Relaxed structures from a DFT study of Si on Al's site near the interface of amorphous Al2O3 on amorphous SiO2

They can include metastable forms and reference structures, such as a clean host or a free molecule. Learned potentials proposed many of the starting structures, and made any amorphous part.

A periodic cell (Al51O148Si36, charge +1), relaxed in HSE06:
235
Lattice="11 0 0 0 11 0 0 0 24.3453" pbc="T T T"
O 3.577 1.269 0.049
Al 2.043 8.948 0.043
O 10.356 10.307 0.003
Al 2.462 2.611 0.062
O 3.798 9.38 0.159
O 0.821 1.992 0.308
Si 7.016 7.429 0.305
Si 8.938 5.356 0.433
O 3.141 6.08 0.414
Al 6.099 4.756 0.586
Al 10.485 2.98 0.866
O 1.712 10.484 0.922
Al 0.158 0.461 1.079
Al 9.852 8.024 1.09
O 7.766 4.44 1.211
O 8.031 8.387 1.19
O 9.574 1.557 1.341
O 6.078 6.492 1.285
Al 3.466 10.853 1.315
O 1.809 8.125 1.598
O 5.125 0.538 1.715
O 9.588 6.247 1.657
O 2.776 3.228 1.751
Al 2.46 6.556 1.905
O 5.527 4.057 2.094
O 10.955 3.581 2.477
O 10.518 8.773 2.496
Al 8.545 1.272 2.699
Al 1.268 9.553 2.732
O 7.499 10.87 2.707
Al 4.138 3.439 2.815
O 1.306 5.546 2.794
Al 7.469 9.126 2.81
O 0.437 0.248 2.868
Al 10.403 5.288 2.924
Al 1.63 3.748 3.021
Al 7.237 4.166 2.997
Al 5.497 6.842 2.959
O 3.075 10.246 2.998
O 7.146 2.331 3.125
O 5.899 8.492 3.074
Al 6.005 0.916 3.189
O 3.733 6.649 3.21
O 8.845 4.503 3.684
O 4.449 2.081 3.913
O 6.379 5.606 3.97
O 8.477 8.403 4.043
O 3.109 4.228 4.066
O 9.367 1.254 4.22
O 1.784 2.226 4.17
Al 10.301 8.106 4.216
O 10.312 6.352 4.301
Al 0.181 1.26 4.351
O 1.072 8.689 4.368
Al 3.956 10.275 4.487
O 5.614 10.896 4.626
Al 3.147 5.883 4.721
Si 3.207 2.157 5.026
Al 9.213 5.23 5.292
O 3.63 8.84 5.473
O 3.067 0.539 5.561
O 10.784 2.729 5.555
O 0.282 10.937 5.615
Al 9.037 2.101 5.725
Al 6.269 5.967 5.772
Al 7.999 8.209 5.752
Al 1.92 8.359 5.835
O 4.433 5.765 5.857
O 8.111 6.401 6.048
O 2.026 6.602 6.009
Al 6.643 0.02 6.128
O 6.189 7.753 6.13
O 9.954 8.342 6.134
O 8.065 9.982 6.115
O 8.511 3.734 6.17
O 7.053 1.705 6.271
O 3.505 2.958 6.411
Al 1.676 0.1 6.639
O 10.458 5.347 6.618
Al 9.804 10.283 6.558
Al 4.802 8.612 6.772
O 9.439 1.031 7.044
Al 10.94 3.702 6.987
O 6.096 4.561 6.952
Al 7.166 3.223 7.147
Al 4.334 4.512 7.216
O 5.652 10.093 7.198
O 1.825 9.452 7.294
Al 9.839 6.773 7.546
O 1.554 4.096 7.569
Al 1.776 5.841 7.682
O 1.383 1.371 7.783
Al 2.513 2.751 8.32
O 3.445 5.684 8.333
O 10.315 10.275 8.286
Al 10.583 1.168 8.447
O 10.184 2.995 8.432
O 0.473 6.851 8.401
O 4.093 8.71 8.419
O 8.826 8.017 8.478
O 4.3 3.317 8.713
O 8.77 5.582 8.693
O 7.346 3.243 8.926
Al 5.788 9.54 8.941
Al 2.525 9.337 8.981
Al 9.02 9.587 9.26
O 7.399 10.292 9.299
Al 9.016 3.944 9.36
Al 7.806 6.904 9.367
O 6.276 7.825 9.553
O 5.119 0.012 9.7
Al 5.76 3.537 9.769
O 2.5 10.816 9.945
O 1.931 2.686 9.989
O 10.887 0.918 10.249
O 1.714 5.398 10.233
Al 3.612 5.356 10.182
Al 0.678 6.835 10.188
O 1.923 8.16 10.233
O 5.496 5.183 10.29
Al 6.717 0.541 10.506
O 8.33 1.146 10.905
Al 1.63 1.171 10.867
O 9.845 4.073 10.89
O 9.519 9.778 10.894
O 5.912 2.328 11.057
O 7.772 6.606 11.092
O 4.014 6.865 11.079
O 10.286 7.172 11.11
Al 4.071 10.777 11.108
Al 5.87 6.898 11.153
Si 9.668 0.321 11.254
Al 1.473 3.9 11.326
Si 2.92 7.953 11.591
O 3.314 4.12 11.657
O 3.669 9.286 11.871
O 5.817 10.869 11.93
O 3.098 0.907 12.086
O 7.621 3.896 12.131
Si 9.044 6.979 12.112
O 0.947 2.287 12.234
Si 9.193 4.202 12.372
Si 6.449 2.909 12.54
O 0.911 4.86 12.687
O 1.967 7.303 12.687
O 6.02 7.716 12.705
O 10.179 0.543 12.764
O 9.27 5.667 13.015
O 8.561 8.138 13.118
O 5.346 3.854 13.25
Si 3.74 4.007 13.25
Si 10.782 1.933 13.351
O 9.71 3.108 13.403
Si 6.113 0.201 13.49
O 6.862 1.653 13.469
Si 1.667 5.945 13.569
Si 3.266 1.074 13.727
Si 7.061 8.348 13.757
O 3.173 2.668 13.979
O 3.127 5.304 14.001
O 6.93 9.964 14.061
O 4.681 0.452 14.184
O 2.167 0.224 14.526
O 0.754 6.446 14.771
O 0.149 1.696 14.89
O 6.92 7.699 15.226
Si 1.067 0.616 15.657
Si 0.041 6.499 16.202
O 0.273 10.339 16.187
O 9.844 5.417 16.356
O 10.409 7.962 16.474
Si 6.846 7.818 16.835
O 1.774 1.318 16.898
O 1.188 6.195 17.277
O 5.417 7.255 17.342
Si 10.721 9.308 17.304
O 7.117 9.392 17.274
O 7.825 6.697 17.456
O 8.236 1.153 17.587
Si 8.857 5.486 17.647
O 8.206 3.986 17.818
O 1.59 3.68 17.904
O 3.216 8.245 18.015
O 9.456 9.923 18.078
Si 7.984 10.562 18.06
Si 1.784 2.135 18.269
Si 1.861 5.207 18.339
O 3.434 5.608 18.329
Si 4.232 7.034 18.386
Si 8.025 2.522 18.51
O 0.743 8.971 18.495
O 9.749 6.008 18.898
O 3.229 1.941 18.962
O 6.508 2.274 19.064
Si 2.221 8.915 19.085
O 0.706 1.491 19.333
O 2.678 10.407 19.401
O 7.257 10.781 19.509
O 9.024 2.546 19.82
O 1.122 5.372 19.778
O 4.714 7.162 19.947
Si 3.31 0.73 20.03
Si 6.326 1.001 20.068
Si 10.637 5.841 20.234
O 4.843 0.448 20.3
O 2.322 7.998 20.417
Si 0.772 1.364 20.974
O 9.746 4.817 21.097
Si 9.6 3.24 21.179
O 10.821 7.076 21.228
Si 3.672 7.483 21.156
O 2.361 1.151 21.306
O 6.695 1.551 21.51
O 0.102 2.725 21.508
O 10.942 0.232 21.771
O 4.236 8.756 21.996
O 3.418 6.228 22.131
O 9.667 9.095 22.198
O 8.629 2.959 22.441
Si 10.819 7.987 22.536
Si 7.629 1.742 22.773
Si 9.873 10.565 22.806
O 8.52 0.413 22.942
O 1.282 8.58 22.919
O 2.649 3.92 23.331
Si 4.952 9.302 23.306
O 5.61 10.731 23.291
Si 3.555 5.245 23.423
O 5.108 4.78 23.578
O 6.103 8.22 23.661
O 7.901 6.278 23.901
O 10.339 7.323 23.939
O 6.693 2.123 24.053
Al 5.35 1.07 24.331
O 10.028 4.339 24.272

A periodic cell (Al51O148Si36, net moment 1 μB), relaxed in HSE06:
235
Lattice="11 0 0 0 11 0 0 0 24.3453" pbc="T T T"
O 3.553 1.282 0.041
Al 2.41 2.608 0.04
Al 1.987 8.921 0.011
O 3.744 9.348 0.068
O 0.767 1.982 0.276
Si 6.948 7.448 0.282
Si 8.827 5.326 0.429
O 3.104 6.063 0.408
Al 5.982 4.806 0.627
Al 10.411 2.952 0.829
O 1.679 10.473 0.861
Al 0.112 0.431 1.036
Al 9.773 7.962 1.117
O 7.644 4.446 1.212
O 7.934 8.379 1.217
Al 3.427 10.814 1.25
O 9.512 1.517 1.287
O 5.986 6.56 1.291
O 1.73 8.089 1.548
O 5.12 0.4 1.628
O 9.469 6.215 1.649
O 2.707 3.279 1.682
Al 2.375 6.52 1.894
O 5.42 4.131 2.139
O 10.838 3.556 2.439
O 10.443 8.732 2.494
Al 8.468 1.26 2.647
O 7.432 10.858 2.643
O 1.175 5.514 2.678
Al 1.238 9.503 2.715
O 0.374 0.158 2.813
Al 4.028 3.436 2.809
Al 7.401 9.144 2.833
Al 10.323 5.261 2.902
O 3.134 10.047 2.879
Al 1.533 3.719 2.972
Al 7.156 4.162 3.014
Al 5.408 6.785 2.975
Al 5.881 0.946 3.14
O 7.064 2.329 3.054
O 5.708 8.535 3.14
O 3.655 6.665 3.225
O 4.362 1.97 3.728
O 8.755 4.484 3.716
O 1.702 2.12 3.936
O 2.996 4.263 3.996
O 6.33 5.638 3.98
O 8.357 8.349 4.031
Al 4.424 9.581 3.97
O 9.302 1.239 4.155
Al 10.247 8.107 4.229
Al 0.125 1.198 4.303
O 10.237 6.352 4.254
O 1.044 8.667 4.331
O 5.613 10.819 4.531
Al 3.159 5.828 4.781
Si 3.087 1.938 4.913
Al 9.173 5.274 5.292
O 3.715 8.728 5.367
O 10.752 2.675 5.488
O 2.915 0.46 5.557
O 0.178 10.887 5.587
Al 8.993 2.065 5.683
Al 6.226 5.976 5.824
Al 7.966 8.213 5.792
Al 1.986 8.368 5.75
O 4.43 5.705 5.92
O 1.972 6.603 5.906
O 8.049 6.39 6.048
O 8.017 10.012 6.042
Al 6.609 0.074 6.056
O 6.16 7.79 6.114
O 9.88 8.356 6.091
O 7.059 1.774 6.169
O 8.633 3.727 6.277
Al 1.594 0.049 6.608
O 10.453 5.424 6.583
Al 9.73 10.272 6.568
Al 4.811 8.713 6.764
Al 10.733 3.692 6.919
O 9.376 1.027 7.036
O 6.158 4.605 7.026
Al 7.196 3.24 7.194
O 1.834 9.391 7.247
O 5.67 10.182 7.184
O 3.722 2.959 7.307
O 1.359 4.073 7.46
Al 4.385 4.581 7.519
Al 1.604 5.812 7.518
Al 9.802 6.776 7.615
O 1.237 1.27 7.794
Al 2.256 2.719 8.2
O 3.203 5.776 8.285
O 10.217 10.235 8.301
O 0.443 6.87 8.421
O 8.703 7.994 8.416
O 4.134 8.786 8.388
Al 10.507 1.117 8.452
O 10.199 2.956 8.462
O 8.92 5.598 8.76
Al 2.558 9.301 8.949
Al 5.821 9.653 8.941
O 7.48 3.252 8.958
O 4.682 4.204 9.338
Al 8.94 9.519 9.319
O 7.421 10.418 9.299
Al 9.118 3.956 9.399
Al 7.757 6.804 9.448
O 6.284 7.998 9.582
O 5.15 0.142 9.707
O 2.005 2.689 9.961
Al 6.217 3.929 10.045
O 2.509 10.757 9.95
Al 3.477 5.261 10.08
Al 0.764 6.841 10.185
O 2.119 8.038 10.189
O 10.909 0.91 10.254
O 1.668 5.335 10.303
O 6.661 5.589 10.349
Al 6.745 0.678 10.508
Al 1.662 1.157 10.816
O 8.371 1.235 10.916
O 9.499 9.825 10.932
O 9.808 4.107 10.975
O 4.235 6.648 11.011
O 8.146 7.358 11.066
Al 4.114 10.759 11.077
O 6.083 2.537 11.174
Al 6.086 7.14 11.189
Si 9.677 0.368 11.264
Al 1.513 3.881 11.401
O 10.678 7.381 11.365
Si 3.16 7.803 11.499
O 3.966 9.137 11.658
O 3.315 4.102 11.764
O 5.87 10.977 11.946
O 3.091 0.806 12.096
O 0.981 2.288 12.217
Si 9.302 7.289 12.187
O 7.667 4.022 12.486
Si 9.249 4.35 12.476
Si 6.507 2.975 12.724
O 2.277 7.246 12.707
O 10.15 0.637 12.783
O 0.951 4.879 12.75
O 6.209 7.758 12.81
O 9.328 5.863 12.968
Si 3.73 3.962 13.342
Si 10.813 2.002 13.355
O 5.335 3.85 13.407
O 8.791 8.3 13.358
Si 6.146 0.226 13.522
O 9.851 3.262 13.486
O 6.882 1.678 13.609
Si 1.753 5.959 13.595
Si 3.272 0.999 13.728
Si 7.237 8.42 13.854
O 3.167 2.583 14.011
O 6.985 10.023 14.127
O 4.687 0.389 14.195
O 3.117 5.221 14.157
O 2.167 0.132 14.514
O 0.804 6.556 14.745
O 0.215 1.714 14.881
O 7.029 7.742 15.306
Si 1.082 0.588 15.627
Si 0.05 6.518 16.158
O 0.22 10.364 16.18
O 9.834 5.449 16.305
O 10.408 7.964 16.49
O 1.837 1.254 16.867
Si 6.864 7.798 16.897
O 1.166 6.145 17.251
O 5.424 7.196 17.332
Si 10.708 9.32 17.299
O 7.084 9.365 17.387
O 7.832 6.674 17.537
O 8.232 1.123 17.574
Si 8.884 5.467 17.627
O 8.25 3.955 17.777
O 1.535 3.619 17.875
O 3.184 8.14 17.954
O 9.448 9.904 18.105
Si 7.981 10.551 18.102
Si 1.78 2.078 18.229
Si 1.841 5.145 18.297
O 3.423 5.515 18.263
Si 4.213 6.945 18.336
Si 8.037 2.502 18.478
O 0.754 9.005 18.473
O 9.79 5.938 18.886
O 3.21 1.931 18.967
O 6.51 2.288 19.021
Si 2.239 8.877 19.023
O 0.7 1.388 19.263
O 2.795 10.347 19.289
O 7.288 10.825 19.56
O 9.025 2.5 19.797
O 1.145 5.32 19.762
O 4.666 7.069 19.906
Si 3.322 0.68 19.986
Si 6.329 1.046 20.064
Si 10.655 5.765 20.232
O 4.858 0.467 20.289
O 2.296 7.979 20.37
Si 0.757 1.277 20.903
O 9.751 4.741 21.088
Si 3.634 7.437 21.108
Si 9.634 3.161 21.158
O 10.819 6.984 21.248
O 2.331 1.008 21.255
O 0.16 2.677 21.421
O 6.663 1.669 21.487
O 10.851 0.195 21.679
O 4.231 8.718 21.904
O 3.37 6.214 22.118
O 9.639 9.028 22.137
O 8.732 2.809 22.453
Si 10.78 7.932 22.529
Si 9.812 10.508 22.731
O 8.405 0.275 22.829
Si 7.621 1.678 22.752
O 1.244 8.527 22.887
Si 4.898 9.298 23.221
O 5.514 10.741 23.168
O 2.599 3.906 23.285
Si 3.498 5.231 23.411
O 5.057 4.773 23.576
O 6.071 8.251 23.621
O 7.814 6.277 23.896
O 10.269 7.319 23.945
O 6.708 2.038 24.048
Al 5.322 1.031 24.284
O 9.912 4.317 24.254
O 10.322 10.314 24.263

A periodic cell (Al51O148Si36, charge -1), relaxed in HSE06:
235
Lattice="11 0 0 0 11 0 0 0 24.3453" pbc="T T T"
O 3.528 1.284 0.015
Al 2.377 2.603 0.017
Al 1.994 8.913 0.018
O 3.741 9.36 0.069
O 0.729 1.982 0.252
Si 6.931 7.446 0.315
Si 8.764 5.289 0.428
O 3.07 6.061 0.379
Al 5.913 4.806 0.655
Al 10.361 2.937 0.805
O 1.655 10.471 0.832
Al 0.082 0.422 1.008
Al 9.753 7.9 1.127
O 7.586 4.423 1.209
O 7.959 8.367 1.21
O 9.467 1.504 1.276
O 5.952 6.536 1.28
Al 3.406 10.825 1.26
O 5.103 0.41 1.605
O 2.679 3.292 1.636
O 9.433 6.172 1.637
O 1.775 8.093 1.56
Al 2.382 6.505 1.9
O 5.378 4.097 2.149
O 10.788 3.556 2.401
O 10.475 8.661 2.475
O 1.141 5.503 2.632
Al 8.435 1.262 2.657
Al 1.209 9.49 2.703
O 7.406 10.86 2.682
O 0.281 0.109 2.782
Al 3.985 3.38 2.797
Al 7.391 9.132 2.847
Al 1.492 3.701 2.923
Al 10.298 5.247 2.895
O 3.034 10.138 2.894
Al 7.11 4.157 3.031
Al 5.402 6.848 2.997
Al 5.845 0.931 3.14
O 7.032 2.325 3.068
O 5.815 8.496 3.093
O 3.647 6.622 3.228
O 4.29 1.925 3.702
O 8.728 4.481 3.717
O 1.631 2.087 3.827
O 2.946 4.241 3.962
O 6.305 5.624 3.985
O 8.423 8.395 4.046
O 9.276 1.262 4.164
Al 10.255 8.087 4.23
Al 0.093 1.192 4.259
O 10.241 6.329 4.258
O 1.034 8.669 4.352
Al 3.915 10.182 4.398
O 5.554 10.886 4.597
Al 3.173 5.783 4.775
Si 2.953 2.054 5.002
Al 9.176 5.248 5.299
O 2.876 0.286 5.372
O 3.664 8.752 5.436
O 10.747 2.68 5.486
O 0.152 10.894 5.577
Al 8.994 2.077 5.705
Al 6.23 5.966 5.818
Al 7.965 8.21 5.781
Al 1.95 8.328 5.784
O 4.429 5.663 5.939
O 1.979 6.571 5.907
O 8.069 6.393 6.037
Al 6.607 0.081 6.073
O 6.168 7.764 6.147
O 9.9 8.33 6.128
O 8.016 10.008 6.066
O 7.068 1.771 6.224
O 8.613 3.733 6.283
Al 1.585 0.036 6.567
O 10.473 5.407 6.593
Al 9.726 10.271 6.586
Al 4.819 8.68 6.77
Al 10.807 3.686 6.91
O 9.392 1.031 7.054
O 6.197 4.657 7.078
Al 7.185 3.253 7.218
O 5.67 10.164 7.193
O 1.801 9.393 7.266
O 1.434 4.058 7.45
Al 1.634 5.801 7.523
O 3.91 2.956 7.588
Al 4.439 4.614 7.599
Al 9.822 6.804 7.582
O 1.286 1.243 7.791
Al 2.334 2.698 8.188
O 3.218 5.811 8.314
O 10.228 10.243 8.32
Al 10.54 1.122 8.447
O 0.47 6.876 8.414
O 8.726 8.008 8.424
O 4.132 8.791 8.402
O 10.246 2.969 8.454
O 8.959 5.624 8.767
Al 2.555 9.315 8.948
Al 5.828 9.642 8.943
O 7.511 3.276 8.983
Al 8.962 9.515 9.349
O 7.429 10.395 9.333
Al 9.155 3.974 9.375
O 4.784 4.378 9.433
Al 7.799 6.824 9.463
O 6.282 7.975 9.576
O 5.165 0.134 9.719
O 2.009 2.704 9.961
O 2.52 10.763 9.967
Al 6.288 3.971 10.104
Al 3.494 5.323 10.104
Al 0.783 6.86 10.176
O 2.137 8.059 10.212
O 10.924 0.939 10.26
O 1.687 5.359 10.323
Al 6.758 0.668 10.516
O 6.783 5.614 10.454
Al 1.677 1.178 10.813
O 8.376 1.241 10.923
O 9.793 4.098 10.977
O 8.194 7.484 11.045
O 9.545 9.85 10.951
O 4.254 6.689 11.056
Al 4.118 10.77 11.08
O 6.102 2.556 11.205
Al 6.11 7.156 11.199
Si 9.694 0.397 11.268
Al 1.538 3.89 11.397
O 10.719 7.402 11.378
Si 3.166 7.835 11.533
O 3.956 9.173 11.722
O 3.324 4.111 11.793
O 5.884 10.983 11.961
O 3.116 0.84 12.093
O 1.001 2.304 12.227
Si 9.329 7.336 12.178
Si 9.251 4.368 12.477
O 7.678 4.017 12.557
O 0.958 4.891 12.747
O 2.29 7.261 12.74
O 10.151 0.678 12.791
Si 6.509 2.976 12.759
O 6.247 7.768 12.82
O 9.313 5.894 12.93
Si 10.829 2.035 13.36
O 5.335 3.848 13.447
Si 3.73 3.962 13.366
O 8.827 8.324 13.379
Si 6.148 0.225 13.538
O 9.886 3.308 13.502
O 6.878 1.676 13.645
Si 1.756 5.963 13.6
Si 3.278 1.002 13.725
Si 7.269 8.43 13.866
O 3.171 2.581 14.039
O 4.684 0.38 14.206
O 3.11 5.219 14.184
O 6.992 10.026 14.15
O 2.157 0.126 14.482
O 0.799 6.555 14.75
O 0.225 1.731 14.889
O 7.062 7.738 15.315
Si 1.092 0.59 15.61
Si 0.053 6.521 16.163
O 0.225 10.374 16.177
O 9.832 5.458 16.314
O 10.415 7.971 16.492
O 1.882 1.244 16.836
Si 6.873 7.794 16.902
O 1.166 6.144 17.257
O 5.429 7.19 17.322
Si 10.716 9.329 17.296
O 7.086 9.363 17.391
O 8.234 1.119 17.55
Si 8.891 5.469 17.64
O 7.837 6.675 17.559
O 1.552 3.61 17.836
O 8.255 3.957 17.772
O 3.179 8.117 17.93
O 9.452 9.908 18.099
Si 7.984 10.554 18.095
Si 1.801 2.07 18.195
Si 1.846 5.131 18.288
O 3.429 5.502 18.254
Si 4.216 6.934 18.328
Si 8.039 2.497 18.46
O 0.763 9.014 18.468
O 9.799 5.934 18.899
O 3.219 1.929 18.954
O 6.506 2.286 18.985
Si 2.252 8.869 19.005
O 0.708 1.372 19.206
O 2.831 10.336 19.235
O 7.295 10.836 19.549
O 9.026 2.478 19.775
O 1.147 5.278 19.752
O 4.668 7.068 19.893
Si 3.329 0.665 19.96
Si 6.329 1.057 20.047
Si 10.664 5.732 20.246
O 4.865 0.463 20.27
O 2.308 7.98 20.355
Si 0.749 1.253 20.848
Si 9.644 3.122 21.144
O 9.739 4.705 21.077
Si 3.639 7.428 21.108
O 2.316 0.963 21.214
O 10.862 6.928 21.276
O 0.184 2.665 21.365
O 6.657 1.711 21.455
O 10.802 0.184 21.579
O 4.242 8.695 21.911
O 3.37 6.188 22.09
O 9.675 8.989 22.091
O 8.775 2.717 22.439
Si 10.813 7.913 22.537
O 8.352 0.195 22.722
Si 7.614 1.627 22.724
Si 9.794 10.484 22.662
O 1.276 8.517 22.876
O 5.485 10.752 23.128
O 2.558 3.897 23.247
Si 4.896 9.299 23.232
Si 3.469 5.212 23.399
O 5.02 4.732 23.579
O 6.078 8.273 23.644
O 7.801 6.286 23.899
O 6.72 1.989 24.023
O 10.306 7.325 23.954
O 9.841 4.29 24.22
O 10.314 10.359 24.182
Al 5.301 1.026 24.273

A periodic cell (Al51O148Si36, charge +3), relaxed in HSE06:
235
Lattice="11 0 0 0 11 0 0 0 24.3453" pbc="T T T"
Al 5.436 1.094 0.034
O 0.949 2.061 0.219
Si 7.013 7.474 0.237
O 3.834 8.981 0.241
O 4.154 2.231 0.387
Si 8.787 5.249 0.372
O 3.117 6.093 0.38
Al 5.907 4.857 0.606
O 2.248 10.798 0.748
Al 10.529 2.937 0.782
Al 0.547 0.488 0.989
Al 9.861 7.814 1.125
O 7.581 4.416 1.158
O 5.997 6.583 1.21
O 8.077 8.34 1.18
O 9.79 1.419 1.296
O 1.753 8.253 1.533
Al 3.724 10.25 1.53
O 9.433 6.117 1.627
O 5.111 0.366 1.744
O 2.574 3.455 1.717
Al 2.375 6.606 1.82
Al 4.153 2.869 2.096
O 5.399 4.063 2.106
O 10.861 3.607 2.411
Al 8.578 1.242 2.507
O 10.478 8.589 2.55
O 1.164 5.65 2.717
O 7.568 10.809 2.703
O 0.564 0.013 2.75
Al 7.484 9.05 2.768
Al 10.28 5.235 2.883
Al 5.381 6.878 2.908
Al 1.229 9.324 2.875
Al 1.525 3.873 3.013
Al 7.08 4.16 2.955
O 5.858 8.532 2.979
O 7.127 2.25 3.091
O 3.068 9.972 3.142
Al 6.077 0.766 3.165
O 3.615 6.638 3.211
O 4.165 2.115 3.72
O 8.707 4.397 3.715
O 6.322 5.676 3.908
O 9.454 1.354 4.047
O 1.489 2.263 4.135
O 8.422 8.381 4.082
Al 0.212 1.014 4.163
Al 10.227 7.994 4.248
O 10.189 6.26 4.289
O 2.71 4.195 4.351
O 0.989 8.558 4.477
Al 3.842 10.439 4.622
O 5.565 10.966 4.668
Al 3.045 5.874 4.758
Si 3.012 2.502 4.885
Al 9.083 5.255 5.288
Al 8.728 2.179 5.41
O 2.91 0.696 5.506
O 3.546 8.974 5.6
O 0.246 10.847 5.552
Al 6.179 5.992 5.715
O 4.384 5.774 5.84
Al 7.898 8.215 5.769
O 10.695 2.416 5.968
O 7.995 6.413 6.043
Al 1.886 8.372 5.954
Al 6.614 0.021 6.147
O 2.003 6.631 6.125
O 6.11 7.806 6.096
O 8.094 10.061 6.077
O 8.503 3.743 6.161
O 9.897 8.295 6.163
O 7.151 1.696 6.268
O 3.429 2.996 6.422
Al 9.848 10.117 6.464
Al 1.637 0.171 6.624
O 10.347 5.364 6.617
O 9.814 1.49 6.694
Al 4.758 8.655 6.821
O 6.067 4.533 6.864
Al 7.173 3.268 7.195
Al 10.796 3.795 7.181
Al 4.314 4.498 7.198
O 5.657 10.116 7.234
O 1.687 9.529 7.368
O 1.449 4.118 7.628
Al 9.807 6.774 7.62
O 1.338 1.389 7.823
Al 1.779 5.849 7.801
O 9.984 10.609 8.156
Al 2.504 2.78 8.316
O 3.46 5.655 8.355
O 0.426 6.864 8.438
O 4.038 8.775 8.449
O 8.809 8.087 8.489
Al 10.646 1.284 8.565
O 10.058 3.018 8.571
O 4.303 3.29 8.692
O 8.723 5.622 8.73
O 7.294 3.289 8.956
Al 2.482 9.405 9.036
Al 5.726 9.587 9.002
Al 8.923 9.684 9.259
O 7.325 10.352 9.329
Al 7.781 6.976 9.408
Al 8.913 4.005 9.511
O 6.242 7.871 9.565
O 5.077 0.071 9.737
Al 5.692 3.552 9.807
O 1.899 2.727 9.987
O 2.477 10.872 9.988
O 1.695 5.442 10.202
Al 3.591 5.394 10.225
Al 0.65 6.876 10.245
O 10.918 0.93 10.293
O 5.459 5.206 10.312
O 1.885 8.206 10.255
Al 6.683 0.603 10.558
O 9.553 9.824 10.839
Al 1.654 1.228 10.927
O 8.339 1.175 10.877
O 9.849 4.148 10.961
O 5.911 2.356 11.088
O 7.728 6.621 11.112
O 3.98 6.915 11.091
O 10.224 7.197 11.105
Al 5.834 6.929 11.183
Al 4.063 10.822 11.162
Si 9.669 0.355 11.277
Al 1.44 3.94 11.335
Si 2.886 7.999 11.623
O 3.284 4.158 11.664
O 3.633 9.332 11.9
O 5.81 10.897 11.969
O 3.122 0.993 12.101
O 7.633 3.913 12.14
Si 9.003 7.021 12.134
O 0.93 2.332 12.257
Si 9.194 4.259 12.451
Si 6.447 2.947 12.577
O 0.873 4.923 12.665
O 1.909 7.341 12.688
O 5.986 7.771 12.705
O 10.15 0.591 12.787
O 9.222 5.733 13.071
O 8.527 8.229 13.069
O 5.331 3.901 13.246
Si 3.722 4.054 13.267
Si 10.775 1.971 13.395
Si 6.104 0.234 13.537
O 6.867 1.682 13.487
O 9.713 3.158 13.466
Si 1.626 5.982 13.587
Si 3.265 1.133 13.752
Si 7.041 8.378 13.762
O 3.156 2.725 14.004
O 3.099 5.357 13.991
O 6.89 9.981 14.113
O 4.676 0.519 14.217
O 2.148 0.243 14.465
O 0.702 6.44 14.786
O 0.166 1.723 14.92
O 6.976 7.626 15.176
Si 1.08 0.601 15.64
O 0.267 10.313 16.094
Si 0.006 6.473 16.234
O 9.827 5.371 16.397
O 10.387 7.939 16.505
Si 6.866 7.758 16.786
O 1.847 1.239 16.879
O 5.407 7.252 17.244
O 7.15 9.337 17.159
O 1.175 6.182 17.285
Si 10.729 9.322 17.257
O 7.803 6.635 17.466
O 8.111 1.127 17.571
Si 8.83 5.422 17.687
O 1.768 3.658 17.782
O 8.164 3.927 17.89
O 3.238 8.31 17.94
O 9.469 9.965 18.006
Si 7.963 10.506 17.978
Si 1.946 2.128 18.204
Si 1.909 5.181 18.292
O 3.453 5.656 18.295
Si 4.239 7.084 18.311
O 0.783 9.085 18.44
Si 8.056 2.448 18.573
O 3.399 1.904 18.881
O 9.726 5.937 18.94
Si 2.257 8.979 19.026
O 0.863 1.577 19.309
O 6.684 2.189 19.426
O 2.77 10.431 19.448
O 7.234 10.584 19.424
O 9.218 2.411 19.734
O 1.14 5.235 19.727
O 4.737 7.237 19.866
Si 3.445 0.761 20.026
Si 6.476 0.777 20.206
Si 10.669 5.702 20.223
O 2.315 8.01 20.327
O 4.934 0.459 20.44
Si 0.93 1.337 20.918
Si 9.637 3.085 21.148
O 9.822 4.654 21.099
Si 3.672 7.519 21.059
O 2.519 1.276 21.289
O 10.871 6.903 21.259
O 0.073 2.499 21.625
O 0.28 10.992 21.557
O 7.034 0.787 21.707
O 4.256 8.746 21.947
O 3.428 6.268 22.028
O 8.525 2.816 22.299
O 9.851 8.992 22.282
Si 10.953 7.807 22.554
Si 10.324 10.445 22.728
Si 7.92 1.434 22.847
O 1.438 8.37 22.87
O 9.135 0.422 23.143
O 2.528 4.068 23.178
Si 3.505 5.334 23.33
Si 4.859 9.254 23.308
O 5.037 10.821 23.361
O 5.048 4.825 23.52
O 6.245 8.455 23.63
O 7.869 6.293 23.852
O 10.46 7.209 23.992
O 7.046 1.666 24.203
O 9.853 4.213 24.211
O 0.079 10.195 24.211
Al 2.512 2.849 24.34
Al 1.895 9.174 24.3
